Calculated properties

reaction MoH2Cp2(g) + 3 SiH2I2(g) → MoSi2(s) + SiI2(g) + 5 C2H2(g) + 2 H2(g) + 4 HI(g)
functional: ωB97M(2) with measured sublimation enthalpies and rev-vdW-DF2's formation energy of the solid
remark: the same calculation in ωB97M-V missed its lab check
ΔrH(298 K): 11.90 eV

reaction 1/2 Co2(CO)8(g) + 2 O2(g) → Co(s) + 4 CO2(g)
functional: ωB97M-V with measured sublimation enthalpies
remark: this method missed its lab check
ΔrH(298 K): -11.22 eV

reaction Pt(CH3)2(cod)(g) + 10 N2H4(g) → Pt(s) + 10 HCN(g) + 9 H2(g) + 10 NH3(g), cod: 1,5-cyclooctadiene
functional: CCSD(T) with measured sublimation enthalpies
ΔrH(298 K): -2.61 eV

reaction Mo(N(CH3)2)4(g) + 16 H2O(g) → Mo(s) + 8 CO2(g) + 28 H2(g) + 2 N2(g)
functional: ωB97M-V with measured sublimation enthalpies
remark: this method missed its lab check
ΔrH(298 K): 6.95 eV

reaction Ti(CH3)2Cp2(g) + SiH3CH3(g) → TiSi(s) + 16/7 CpH(g) + H2(g) + 11/7 CH4(g)
functional: CCSD(T) with measured sublimation enthalpies and rev-vdW-DF2's formation energy of the solid
ΔrH(298 K): 0.30 eV

reaction 1/2 [NiCl2]2(g) → Ni(s) + Cl2(g)
functional: ωB97M-V with measured sublimation enthalpies
remark: this method missed its lab check
ΔrH(298 K): 1.36 eV

reaction of TiI4(g) with 3 Si2H6(g) to give TiSi2(s), SiI4(g), 3 H2(g) and 3 SiH4(g)
functional: ωB97M-V with measured sublimation enthalpies and rev-vdW-DF2's formation energy of the solid
remark: this method missed its lab check
ΔrH(298 K): -1.99 eV

net reaction W(CO)6(gas) + 6 N2O(gas) → W(solid) + 6 CO2(gas) + 6 N2(gas)
functional: CCSD(T) with measured sublimation enthalpies
ΔrH(298 K): -19.95 eV